r²SCAN with half a core hole predicts that an O atom (neighbours Ga at 1.80 Å (which has 5 O), Zn at 2.00 Å (5 O), In at 2.12 Å (5 O); 3.04 Å from the defect) at an O vacancy (charge +2; the missing O was bonded to 2 Ga and 1 Zn; nearest metals Ga at 1.9 Å, Zn at 2.1 Å, Ga at 2.6 Å, Ga at 3.2 Å and Zn at 3.3 Å) in amorphous mixed oxide of indium, gallium and zinc in the atomic proportions 1:3:2 (1 eV broadening, energies calibrated against the measured ZnO peak) (remark: not checked against measurements; a learned potential made the glass) has an O K-edge XAS peak cross-section (1st of 2 peaks) of 1.06 Mb and a peak absorption cross section at the oxygen K edge (2nd peak out of 2) of 1.02 Mb.
rev-vdW-DF2 predicts that Ta(N(CH3)2)4(NH2)* → Ta(N(CH3)2)3(NH2)* + N(CH3)2* on N-terminated ε-TaN(10-11) has a breaking Ta-N bond distance at the TS of 2.81 Å, an absolute value of the transition-state imaginary frequency, frozen slab of 46 cm-1, a net Bader charge of the adsorbate at the transition state of -0.24 e and a ZPE(TS) − ZPE(reactant state) of 0.02 eV.